compound, space group, method, remark, highest optical phonon frequency at Γ [cm⁻¹]
Fe₃CoPd₂, #123, PBEsol, without LO-TO splitting, 260